DFT results

Crystal & Space group & System & Functional & Remark & Density of states within about 0.4 eV of the Fermi level [states/eV per atom] \\
\hline
delta′-niobium nitride & - & Ba atom occupying a Nb lattice site, 1 of 24 replaced & r2SCAN+rVV10 & - & 0.236 \\
A15 IrV3 & Pm-3n, cubic & Li atom occupying an Ir lattice site, 1 of 8 replaced & PBEsol & - & 0.869 \\
tantalum niobium vanadium nitride TaNb2VN4 & P-6m2, hexagonal & W atom occupying a vanadium lattice site, 1 of 4 replaced & r2SCAN+rVV10 & - & 0.109 \\
intermetallic MgPt6Sn & P4/mmm, tetragonal & neutral Mg on the Sn site, 32-atom supercell & HSE06 & - & 0.537 \\
Sc6PdSi2 & P31m & Ge substituting for Si, 1 in 6 & r²SCAN & doubtful: the cells may differ in a second way, such as a distortion that only some of them made, so their differences needn't come from the stated change & 1.099 \\
lanthanum gold aluminum silicide La2Au4Al3Si & P-4m2, tetragonal & neutral vacant Au site (site 1 of 3), 30-atom supercell & PBEsol & - & 0.526 \\
LuCuCoAs2 & F222 & - & r²SCAN & - & 0.473 \\
intermetallic La3Pd & Cmcm, orthorhombic & neutral vacant La site (14-fold site), 24-atom supercell & LDA & - & 1.394 \\